DFT results

zinc-blende SiGe [F-43m], Nb on Si's site, an ordered alloy, in its lowest form at each charge
functional: HSE
remark: not checked against measurements
defect relaxation volume for q = 0: 10.9 Å³
minimum dE_f/dε over defect orientations for biaxial tensile strain in the (001) plane, charge state 0: -90 meV/%
max. slope of formation energy vs. (001) biaxial tensile strain across orientational variants of the defect, charge 0: -45 meV/%
strain sensitivity of the defect formation energy under [110] uniaxial tensile stress, signed minimum over orientations (q = 0): -43 meV/%
rate of change of the formation energy with uniaxial-stress tensile strain along [110], q = 0, highest value over orientations: -22 meV/%

wurtzite AlN [P63mc], Ca on Al's site next to Li on Al's site, in its lowest form at each charge
functional: r²SCAN
remark: not checked against measurements
defect relaxation volume for q = 0: 13.8 Å³
dE_f/dε for biaxial strain in the (001) plane, tension positive, q = 0: -245 meV/%
strain sensitivity of the defect formation energy under [100] uniaxial tensile stress, signed minimum over orientations (q = 0): -159 meV/%
rate of change of the formation energy with uniaxial-stress tensile strain along [100], q = 0, highest value over orientations: 34 meV/%

quartz (SiO₂) [#154], complex of Ge incorporated on the Si sublattice and C incorporated on the O sublattice (Ge_Si–C_O), ground-state structure at each charge state q
functional: HSE
remark: not checked against measurements
relaxation volume in charge state -2 with the Fermi level at the valence band maximum: 8.3 Å³
relaxation volume for q = -2, E_F at the CBM: -25.3 Å³
formation energy shift per percent of tensile biaxial (001) strain, q = -2, at E_F = E_V: -38 meV/%
strain sensitivity of the defect formation energy under [100] uniaxial tensile stress, signed minimum over orientations (q = -2, Fermi level at VBM): -39 meV/%
maximum strain derivative of the defect formation energy over orientations, uniaxial tension along [100], charge state -2, Fermi level at the VBM: 9 meV/%

MgO [Fm-3m], B on Mg's site next to Ga on Mg's site, in its lowest form at each charge
functional: DD-r2SCAN
remark: not checked against measurements
relaxation volume in charge state +2 with the Fermi level at the valence band maximum: 2.1 Å³
relaxation volume for q = +2, E_F at the CBM: 22.9 Å³
lowest (most negative or least positive) strain derivative of the formation energy among defect orientations, (001) biaxial tension, charge state +2, Fermi level at the valence band maximum: -40 meV/%
largest (most positive) strain derivative of the formation energy among defect orientations, (001) biaxial tension, charge state +2, Fermi level at the valence band maximum: -21 meV/%
strain sensitivity of the defect formation energy under [110] uniaxial tensile stress, signed minimum over orientations (q = +2, Fermi level at VBM): -41 meV/%
maximum strain derivative of the defect formation energy over orientations, uniaxial tension along [110], charge state +2, Fermi level at the VBM: 21 meV/%

BN [F-43m], interstitial He, in the lowest form on its migration path
functional: GGA-PBEsol
remark: not checked against measurements
defect relaxation volume for q = 0: 4.0 Å³

diamond cubic Si [#227], complex of a substitutional Pt atom and a substitutional As atom (Pt_Si–As_Si), ground-state structure at each charge state q
functional: HSE
relaxation volume in charge state +1 with the Fermi level at the valence band maximum: 0.1 Å³
relaxation volume for q = +1, E_F at the CBM: -2.8 Å³
formation energy shift per percent of tensile biaxial (001) strain, q = +1, at E_F = E_V: 0 meV/%
strain sensitivity of the defect formation energy under [110] uniaxial tensile stress, signed minimum over orientations (q = +1, Fermi level at VBM): -64 meV/%
maximum strain derivative of the defect formation energy over orientations, uniaxial tension along [110], charge state +1, Fermi level at the VBM: 64 meV/%

m-HfO₂, complex of Al incorporated on the Hf sublattice and Al incorporated on the Hf sublattice (Al_Hf–Al_Hf), ground-state structure at each charge state q
functional: r²SCAN
remark: not checked against measurements
relaxation volume in charge state -2 with the Fermi level at the valence band maximum: -3.7 Å³
relaxation volume for q = -2, E_F at the CBM: -5.4 Å³
formation energy shift per percent of tensile biaxial (001) strain, q = -2, at E_F = E_V: 240 meV/%
strain derivative of the defect formation energy under uniaxial tension along [100], charge state -2, Fermi level at the VBM: -38 meV/%

zinc-blende GaAs [F-43m], Be on Ga's site next to a vacancy of As, in its lowest form at each charge
functional: r²SCAN
relaxation volume in charge state +2 with the Fermi level at the valence band maximum: 10.8 Å³
relaxation volume for q = +2, E_F at the CBM: 46.2 Å³
formation energy shift per percent of tensile biaxial (001) strain, q = +2, at E_F = E_V: -56 meV/%
strain sensitivity of the defect formation energy under [110] uniaxial tensile stress, signed minimum over orientations (q = +2, Fermi level at VBM): -32 meV/%
maximum strain derivative of the defect formation energy over orientations, uniaxial tension along [110], charge state +2, Fermi level at the VBM: -23 meV/%

cuprite (Cu₂O), complex of a vacant O site and Zn incorporated on the Cu sublattice (Va_O–Zn_Cu), ground-state structure at each charge state q
functional: r²SCAN
remark: not checked against measurements
relaxation volume in charge state +1 with the Fermi level at the valence band maximum: -17.4 Å³
relaxation volume for q = +1, E_F at the CBM: -14.5 Å³
formation energy shift per percent of tensile biaxial (001) strain, q = +1, at E_F = E_V: 35 meV/%
strain derivative of the defect formation energy under uniaxial tension along [110], charge state +1, Fermi level at the VBM: 7 meV/%

Pt [Fm-3m], Ge on Pt's site next to a vacancy of Pt, in the lowest form on its migration path
functional: GGA-PBEsol
remark: this method missed its lab check
trace of the relaxation volume tensor: -7.1 Å³

4H-SiC, complex of C on the Si site and B incorporated on the Si sublattice (C_Si–B_Si), ground-state structure at each charge state q
functional: r²SCAN
remark: not checked against measurements
relaxation volume in charge state +1 with the Fermi level at the valence band maximum: -12.9 Å³
relaxation volume for q = +1, E_F at the CBM: -12.5 Å³
formation energy shift per percent of tensile biaxial (001) strain, q = +1, at E_F = E_V: 287 meV/%
strain sensitivity of the defect formation energy under [100] uniaxial tensile stress, signed minimum over orientations (q = +1, Fermi level at VBM): 88 meV/%
maximum strain derivative of the defect formation energy over orientations, uniaxial tension along [100], charge state +1, Fermi level at the VBM: 154 meV/%

monoclinic ZrO₂ [#14], Mo incorporated on the Zr sublattice (Mo_Zr), ground-state structure at each charge state q
functional: r²SCAN
remark: not checked against measurements
defect relaxation volume for q = 0: -3.4 Å³

sinoite (Si₂N₂O), complex of P incorporated on the Si sublattice and B incorporated on the Si sublattice (P_Si–B_Si), ground-state structure at each charge state q
functional: r²SCAN
remark: not checked against measurements
defect relaxation volume for q = 0: -7.5 Å³
dE_f/dε for biaxial strain in the (001) plane, tension positive, q = 0: 21 meV/%
strain derivative of the defect formation energy under uniaxial tension along [100], charge state 0: -62 meV/%

HfZrO₄ [#7], complex of a vacant Hf site and Ta incorporated on the Hf sublattice (Va_Hf–Ta_Hf), alloy with ordered site occupancies, energetically preferred defect structure taken separately for each charge
functional: HSE
remark: not checked against measurements
relaxation volume in charge state -1 with the Fermi level at the valence band maximum: 0.0 Å³
relaxation volume for q = -1, E_F at the CBM: -1.8 Å³
formation energy shift per percent of tensile biaxial (001) strain, q = -1, at E_F = E_V: 91 meV/%
strain derivative of the defect formation energy under uniaxial tension along [100], charge state -1, Fermi level at the VBM: 81 meV/%

hexagonal TaB₂ [#191], O interstitial (Oᵢ), lowest-energy site, O coordinated by 2 B
functional: r²SCAN
remark: the real crystal is probably full of vacancies, unlike this ideal one; rough, from a coarse k-mesh
trace of the relaxation volume tensor: 13.0 Å³

diamond (C), complex of a substitutional Si atom and a substitutional Al atom (Si_C–Al_C), ground-state structure at each charge state q
functional: r²SCAN
remark: the pair may not be bound
relaxation volume in charge state -1 with the Fermi level at the valence band maximum: 19.7 Å³
relaxation volume for q = -1, E_F at the CBM: 18.9 Å³
formation energy shift per percent of tensile biaxial (001) strain, q = -1, at E_F = E_V: -992 meV/%
strain sensitivity of the defect formation energy under [110] uniaxial tensile stress, signed minimum over orientations (q = -1, Fermi level at VBM): -521 meV/%
maximum strain derivative of the defect formation energy over orientations, uniaxial tension along [110], charge state -1, Fermi level at the VBM: -458 meV/%